Calculated properties

Calculations on the product complex for the gas-phase protonolysis reaction Ta(CH3O)3(OH)2 + H2O → Ta(CH3O)2(OH)3 + CH3OH (singlet state) with ωB97X-D3(BJ) yield a H-O distance (bond that the reaction forms) of 0.97 Å and a H-O Mayer bond order (bond that the reaction forms) of 0.92.
With ωB97X-D3(BJ), we obtain for the product complex for the gas-phase protonolysis reaction TaH(CH3O)4 + H2 → TaH2(CH3O)3 + CH3OH (singlet state) a H-O distance (bond that the reaction forms) of 0.96 Å and a H-O Mayer bond order (bond that the reaction forms) of 0.94.